Sr₂Mn₂OSe₂F₂ (I4/mmm) | r2SCAN meta-GGA | Mn–O nearest-neighbor distance 2.06 Å | Sr–F nearest-neighbor distance 2.49 Å | Mn–Se nearest-neighbor distance 2.80 Å
Y₆Rh₂N (yttrium rhodium nitride) (P2₁/c) | r2SCAN meta-GGA | Y–N nearest-neighbor distance 2.40 Å | Y–Rh nearest-neighbor distance 2.75 Å
La4AuAsS2 (P2/m) | r2SCAN+rVV10 | La–S nearest-neighbor distance 2.94 Å | La–As nearest-neighbor distance 3.03 Å | La–Au nearest-neighbor distance 3.07 Å
Li₃NpS₃ (lithium neptunium sulfide) (R-3) | r2SCAN meta-GGA | Li–S nearest-neighbor distance 2.45 Å | Np–S nearest-neighbor distance 2.81 Å
BiMgAuTe₃ (bismuth magnesium gold telluride) (P2₁/m) | r2SCAN+rVV10 | Au–Te nearest-neighbor distance 2.68 Å | Mg–Te nearest-neighbor distance 2.83 Å | Bi–Te nearest-neighbor distance 3.06 Å
Na6MoN4 (P63mc) | r2SCAN meta-GGA | Mo–N nearest-neighbor distance 1.87 Å | Na–N nearest-neighbor distance 2.45 Å
C7H8ClNO (P21/c) | r2SCAN+rVV10 | H–N nearest-neighbor distance 1.05 Å | C–H nearest-neighbor distance 1.08 Å | C–O nearest-neighbor distance 1.22 Å | NN C–C separation 1.37 Å | H–Cl nearest-neighbor distance 2.00 Å
Na₂ThTe₃ (sodium thorium telluride) (C2/m) | r2SCAN+rVV10 | Th–Te nearest-neighbor distance 3.13 Å | Na–Te nearest-neighbor distance 3.17 Å
PtBiAs (P213) | r2SCAN meta-GGA | Pt–As nearest-neighbor distance 2.55 Å | Bi–As nearest-neighbor distance 2.73 Å
LiAsO3 (C2/c) | r2SCAN meta-GGA | As–O nearest-neighbor distance 1.64 Å | Li–O nearest-neighbor distance 1.93 Å
Ca₁₁AlP₉ (calcium aluminum phosphide) (Iba2) | r2SCAN meta-GGA | NN P–P separation 2.25 Å | Al–P nearest-neighbor distance 2.44 Å | Ca–P nearest-neighbor distance 2.73 Å
Ca-Co-Ga compound Ca₂Co₂Ga₃ (C2/m) | r2SCAN meta-GGA | Co–Ga nearest-neighbor distance 2.38 Å | Ca–Co nearest-neighbor distance 2.82 Å
LiSmW2O8 (P-1) | r2SCAN meta-GGA | W–O nearest-neighbor distance 1.75 Å | Li–O nearest-neighbor distance 1.92 Å | Sm–O nearest-neighbor distance 2.38 Å
TlBiP₂Se₆ (P2₁/c) | r2SCAN+rVV10 | P–Se nearest-neighbor distance 2.16 Å | Bi–Se nearest-neighbor distance 2.89 Å | Tl–Se nearest-neighbor distance 3.26 Å
Rh-Cu compound Rh₃Cu₅ (R-3m) | r2SCAN meta-GGA | NN Cu–Cu separation 2.60 Å | Rh–Cu nearest-neighbor distance 2.60 Å
La2FeAgC (P4/mmm) | r2SCAN meta-GGA | Fe–C nearest-neighbor distance 1.89 Å | La–C nearest-neighbor distance 2.69 Å | La–Ag nearest-neighbor distance 3.29 Å
Ba3Te2F2 (C2/m) | r2SCAN+rVV10 | Ba–F nearest-neighbor distance 2.60 Å | Ba–Te nearest-neighbor distance 3.37 Å
Rb₂CdCl₂F₂ (I4/mmm) | r2SCAN+rVV10 | Cd–F nearest-neighbor distance 2.28 Å | Cd–Cl nearest-neighbor distance 2.55 Å | Rb–F nearest-neighbor distance 3.01 Å
Ca₂CuAl₄Ge₂ (calcium copper aluminum germanide) (I4/mmm) | r2SCAN meta-GGA | Cu–Al nearest-neighbor distance 2.49 Å | Al–Ge nearest-neighbor distance 2.70 Å | Ca–Ge nearest-neighbor distance 3.06 Å
V-W-Cr compound V₂WCr₃ (Cmmm) | r2SCAN meta-GGA | V–Cr nearest-neighbor distance 2.53 Å | W–Cr nearest-neighbor distance 2.57 Å
PdAuF₆ (palladium gold fluoride) (P-1) | r2SCAN meta-GGA | Pd–F nearest-neighbor distance 1.91 Å | Au–F nearest-neighbor distance 2.09 Å
Nb-Fe-Ru compound Nb₄FeRu₅ (C2/m) | r2SCAN meta-GGA | Nb–Ru nearest-neighbor distance 2.58 Å | Nb–Fe nearest-neighbor distance 2.63 Å | Fe–Ru nearest-neighbor distance 2.67 Å
Ca-Ni-Zn compound Ca₂NiZn (Amm2) | r2SCAN meta-GGA | Ni–Zn nearest-neighbor distance 2.39 Å | Ca–Ni nearest-neighbor distance 2.98 Å | Ca–Zn nearest-neighbor distance 3.00 Å
CsAsSe₂ (P2₁/c) | r2SCAN+rVV10 | As–Se nearest-neighbor distance 2.31 Å | Cs–Se nearest-neighbor distance 3.62 Å
Ti-Mn-Al compound TiMnAl₆ (P4/mmm) | r2SCAN meta-GGA | NN Al–Al separation 2.70 Å | Mn–Al nearest-neighbor distance 2.70 Å | Ti–Al nearest-neighbor distance 2.70 Å
Cs2HBr (R3m) | r2SCAN+rVV10 | Cs–H nearest-neighbor distance 3.21 Å | Cs–Br nearest-neighbor distance 3.56 Å
Ti-Cr compound Ti₆Cr₇ (R-3m) | r2SCAN meta-GGA | NN Cr–Cr separation 2.38 Å | NN Ti–Ti separation 2.39 Å | Ti–Cr nearest-neighbor distance 2.73 Å
Ca-Pd-Cu-Al compound Ca₂Pd₃CuAl₄ (P-4m2) | r2SCAN meta-GGA | Cu–Al nearest-neighbor distance 2.47 Å | Pd–Al nearest-neighbor distance 2.47 Å | Ca–Pd nearest-neighbor distance 3.24 Å
La₁₁Ni₄Si₆ (lanthanum nickel silicide) (C2/m) | r2SCAN meta-GGA | Ni–Si nearest-neighbor distance 2.44 Å | La–Ni nearest-neighbor distance 2.82 Å | La–Si nearest-neighbor distance 3.09 Å
Zr-Au-Ga compound Zr₂Au₃Ga (Fmmm) | r2SCAN meta-GGA | Au–Ga nearest-neighbor distance 2.58 Å | NN Zr–Zr separation 2.91 Å
Mg-Ga-Al compound Mg₂Ga₂Al₃ (Cmmm) | r2SCAN meta-GGA | NN Ga–Ga separation 2.61 Å | NN Al–Al separation 2.72 Å | Mg–Ga nearest-neighbor distance 2.82 Å
Mn-Fe-Al compound MnFe₅Al₄ (Pmm2) | r2SCAN meta-GGA | Mn–Al nearest-neighbor distance 2.59 Å | Fe–Al nearest-neighbor distance 2.60 Å | NN Fe–Fe separation 2.61 Å